Simulation summary

Calculations on the (11-20) trigonal CCrMoN surface (space group No. 164) (5.5 Å film) with DFT (PBEsol) yield an electronic DOS in a window of about ±0.2 eV centered on the Fermi energy of 0.610 states/eV per atom and a DOS spin polarization near E_F of 3.60 %.
With DFT (PBEsol), we obtain for the (11-20) surface of ScZrPSe (space group R3m) (3.7 Å film) an electronic DOS in a window of about ±0.2 eV centered on the Fermi energy of 0.901 states/eV per atom.
Calculations on the (0001) hexagonal InPt3 surface (space group No. 194) (4.6 Å film) with DFT-LDA yield an electronic DOS in a window of about ±0.2 eV centered on the Fermi energy of 1.081 states/eV per atom.
With HISS, we obtain for a (001) thin film of InTe4Y5 (about 9 Å thick (on the ordered crystal's own axes), with Tl for the outermost In) an electronic DOS in a window of about ±0.2 eV centered on the Fermi energy of 0.307 states/eV per atom.